## O vacancy near the (0001)-oriented 4H-SiC/Al2O3 interface, 5.4 Å into amorphous Al2O3 from interface 1 (Si face, (0001), of 4H-SiC), site bonded to 3 Al
HSE06 results
remark: one site in one model; includes a wider rearrangement of the stack; a lower structure may be missing; this method missed its lab check
(+2/0) charge transition level above the VBM of 4H-SiC: 0.44 eV
+2/0 transition level below the CBM of 4H-SiC: 2.69 eV
(+2/0) charge transition level above the VBM of amorphous Al2O3: 2.55 eV
EC − Et (+2/0, a-Al2O3): 2.89 eV

## near-interface V_O for SiO2 on the polar c-plane faces of 4H-SiC, 5.3 Å into amorphous SiO2 from interface 2 (C face, (000-1), of 4H-SiC), site bonded to 2 Si
r²SCAN results
remark: one site in one model; one charge is only metastable; the same calculation in HSE06 missed its lab check
(+1/0) charge transition level above the VBM of 4H-SiC: -0.57 eV